Computed values

a-Al$_2$O$_3$ slab with 7.2 surface OH per nm², trimethylamine adsorbed, surface cell area 1.11 nm², p = 10 Pa by transition-state theory on optB88-vdW//r2SCAN+rVV10 (remark: not checked against measurements; one patch of a glass that a learned potential made; the slab has a lower form) → log10 of the equilibrium fractional coverage by the intact molecule, ignoring reactions (250 °C) -0.5
a-Ta$_2$O$_5$ slab with 4.7 surface OH per nm², H2O adsorbed on a full inhibitor layer of acetic acid (bound by AcOH + OH* → C2H3O2* + H2O; 3.9 per nm²), surface cell area 1.27 nm², p = 10 Pa by transition-state theory on HSE06-D3(BJ)//r2SCAN+rVV10 (remark: r2SCAN+rVV10 missed its lab check on layers' densities and losses; includes a rearrangement of the surface; one patch of a glass that a learned potential made; the reference surface relaxed to a lower form; the slab has a lower form) → log10 of the equilibrium fractional coverage by the intact molecule, ignoring reactions (250 °C) -3.0